amorphous Y86Hf14 oxide by r2SCAN with HSE06's shift (remark: a learned potential made the glass) => computed optical band gap Eg from the Tauc plot 5.37 eV, refractive index at 633 nm 1.994
a-HfO₂-ZrO₂-TiO₂ (molar ratio 68:21:11) by r2SCAN with HSE06's shift (remark: a learned potential made the glass) => computed optical band gap Eg from the Tauc plot 4.42 eV, refractive index at 633 nm 2.139
a-HfO₂-Lu₂O₃-Y₂O₃ (molar ratio 75:17.5:7.5) by r2SCAN with HSE06's shift (remark: a learned potential made the glass) => computed optical band gap Eg from the Tauc plot 5.56 eV, refractive index at 633 nm 2.048
a-Se₄₅Ge₄₂As₁₃ by r2SCAN with HSE06's shift (remark: a learned potential made the glass; this method failed a lab check: Tauc gap, between like materials) => computed optical band gap Eg from the Tauc plot 0.947 eV
a-Se₅₄Ge₃₄Sn₁₂ by r2SCAN with HSE06's shift (remark: a learned potential made the glass; this method failed a lab check: Tauc gap, between like materials) => computed optical band gap Eg from the Tauc plot 1.08 eV
a-S₄₄Te₃₅Ge₂₁ by r2SCAN with HSE06's shift (remark: a learned potential made the glass; this method failed a lab check: Tauc gap, between like materials) => computed optical band gap Eg from the Tauc plot 1.00 eV
a-Al₂O₃-Sc₂O₃-Ta₂O₅ (molar ratio 84:11:5) by r2SCAN with HSE06's shift (remark: a learned potential made the glass) => computed optical band gap Eg from the Tauc plot 5.45 eV, refractive index at 633 nm 1.770
a-ZrO₂-Al₂O₃ (molar ratio 71.8:28.2) by r2SCAN with HSE06's shift (remark: a learned potential made the glass) => computed optical band gap Eg from the Tauc plot 5.30 eV, refractive index at 633 nm 1.997
a-TiO₂-HfO₂-SrO-Ta₂O₅ (molar ratio 61.1:21.8:13.5:3.6) by r2SCAN with HSE06's shift (remark: a learned potential made the glass) => computed optical band gap Eg from the Tauc plot 4.32 eV, refractive index at 633 nm 2.172
a-Se₅₉S₂₀Ge₁₃Sb₈ by r2SCAN with HSE06's shift (remark: a learned potential made the glass; this method failed a lab check: Tauc gap, between like materials) => computed optical band gap Eg from the Tauc plot 1.76 eV
a-Si₀.₇₉Y₀.₂₁O₀.₅₅N₀.₉ by r2SCAN with HSE06's shift (remark: a learned potential made the glass) => computed optical band gap Eg from the Tauc plot 4.31 eV, refractive index at 633 nm 1.948
a-BaO-ZrO₂-TeO₂ (molar ratio 34:8:58) by r2SCAN with HSE06's shift (remark: a learned potential made the glass) => computed optical band gap Eg from the Tauc plot 3.81 eV, refractive index at 633 nm 1.969
amorphous La77Zr23 oxide by r2SCAN with HSE06's shift (remark: a learned potential made the glass) => computed optical band gap Eg from the Tauc plot 5.10 eV, refractive index at 633 nm 2.091
a-Al₂O₃-HfO₂ (molar ratio 65.3:34.7) by r2SCAN with HSE06's shift (remark: a learned potential made the glass) => computed optical band gap Eg from the Tauc plot 6.01 eV, refractive index at 633 nm 1.777
a-Ta₂O₅-ZrO₂ (molar ratio 55:45) by r2SCAN with HSE06's shift (remark: a learned potential made the glass) => computed optical band gap Eg from the Tauc plot 4.70 eV, refractive index at 633 nm 2.144
a-SnO₂-In₂O₃-ZnO-HfO₂ (molar ratio 62.1:13:14.7:10.2) by r2SCAN with HSE06's shift (remark: a learned potential made the glass) => computed optical band gap Eg from the Tauc plot 2.43 eV, refractive index at 633 nm 2.065